DFT results

AuO (space group P42/mmc); BEEF-vdW; mean density of states in a window of roughly ±0.2 eV centred on EF: 0.396 states/eV per atom; Fermi-surface average of vF: 3.954 10⁵ m/s; Drude plasma energy ħω_p averaged over directions: 3.295 eV; ωp (basal plane): 3.195 eV; ħω_p,c: 3.488 eV; directionally averaged resistivity–mean free path product: 19.33 10⁻¹⁶ Ω m²